DFT (PBEsol) run on H6LuRh in R-3m finished: reciprocal of the direction-averaged inverse hole effective mass = 0.196 mₑ, Hill shear modulus = 50.17 GPa, Hill-averaged Young's modulus = 126.8 GPa, elastic tensor component C11 = 179.1 GPa, elastic tensor component C12 = 49.10 GPa
DFT (PBEsol) run on CHfN3Zr3 in P3m1 finished: lowest ω_opt(Γ) (< 0 if imaginary) = 101.7 cm^-1, ρ_ab (phonon-limited, 300 K) = 29.79 μΩ cm, phonon-limited electrical resistivity ρ_c at 300 K = 11.68 μΩ cm, e-ph coupling constant = 0.404, conduction-electron mean free path at 300 K = 7.989 nm
r2SCAN meta-GGA run on HfS in I41md finished: heat of formation = -1.68 eV per atom
r2SCAN meta-GGA run on NbAlW10 in P-1 finished: lowest ω_opt(Γ) (< 0 if imaginary) = 131.2 cm^-1